Calculated properties

r²SCAN predicts that Ti₄Nb₄Mo₇Pb in Imma (far configuration) (remark: doubtful) has a pairwise interaction energy ΔE_int (positive = repulsive) of 0.527 eV. PBEsol0 predicts that ScIn₅CN₅ in P1 (far configuration) (remark: doubtful: it includes the strain energy of another functional's geometry) has a pairwise interaction energy ΔE_int (positive = repulsive) of -0.358 eV.